Computed values

Within r2SCAN, H interstitial near the amorphous HfO2/amorphous SiO2 interface (2.1 Å from interface 1 on the amorphous SiO2 side, bonded to 1 O when charged +1 and to 1 Hf + 1 Si when charged -1, EF at the valence-band top of amorphous HfO2, relative to molecular H2) (remark: one site in one model; not converged with the cell's size; its depth differs with its charge; not checked against measurements) is found to have a formation energy of the -1 charge state of 3.44 eV.
The reaction O-H* + HfI4 → O-HfI3* + HI on amorphous WO3, OH coverage 4.1 nm⁻² (native WOx model) (simulation cell cross-section 1.46 nm²) was studied in optB88-vdW//r²SCAN+rVV10 (remark: r2SCAN+rVV10 missed its lab check on barriers; one patch of a glass that a learned potential made), where its transition-state energy relative to the adsorbed state equals 0.61 eV and its transition-state energy relative to the separated reactants equals -0.74 eV.
An ordered alloy with Ga on 1 of 2 Al sites in AlN (P63mc) (wurtzite structure, neutral AlGaN2 cell of symmetry P3m1, Ga fills whole (0001) planes, in shear on (10-10) along [-12-10], other stresses relaxed) was studied in r2SCAN, where its strain along the plane normal under 21% shear equals 2.6 %, its strain along the plane normal under 24.5% shear equals 3.2 %, its strain along the plane normal under 28% shear equals 3.7 % and its strain along the plane normal under 31.5% shear equals 4.1 %.
the reaction CH3NCH* + O* → CH3NC* + OH* on Cu(111) was studied in optB88-vdW//rev-vdW-DF2 (remark: the same calculation in rev-vdW-DF2 missed its lab check), where its Ea relative to separately adsorbed reactants equals 0.62 eV.
Within B2GP-PLYP-D3(BJ)//ωB97X-D3(BJ), dissociative electron capture by gaseous TiOI2 to give TiI2⁻ and atomic oxygen (remark: not checked against measurements; a ground state's spin is unsure) is found to have a thermochemical threshold at 0 K of 5.29 eV.
SiHMe3 adsorbed on bare cubic TaN(100), distorted (molecular adsorption, coverage 0.65 nm⁻²) was studied in vdW-DF2 (remark: the thin slab distorts; the surface is metastable, as it has a lower form; at best metastable, as a reacted form is lower in r2SCAN+rVV10), where its shortest H-Ta bond length between adsorbate and surface equals 2.06 Å.
An O atom (bonded to 3 Ga; 2.35 Å from the defect) at interstitial H (charge -1; as H on metal; nearest metals Ga at 1.7 Å, Zn at 1.8 Å, Ga at 2.2 Å, Ga at 2.6 Å and In at 3.5 Å) in amorphous InGaZnO_x (In/Ga/Zn molar ratio 1/3/6) was studied in r2SCAN (remark: not checked against measurements; a learned potential made the glass; usually not the lowest form at this charge; without the cell's charged background, about 0.2 eV higher per unit of positive charge; with the core hole its sign may differ), where its initial-state oxygen 1s core-electron binding energy minus its mean value in the film without defects equals 0.26 eV and its initial-state chemical shift of the O 1s XPS binding energy from the same atom's defect-free value equals -0.37 eV.
Within ωB97X-D3(BJ), gaseous ZrBr4 (name: zirconium tetrabromide) is found to have a Hirshfeld charge q(Zr) of 0.50 e and a Hirshfeld charge per Br atom of -0.12 e.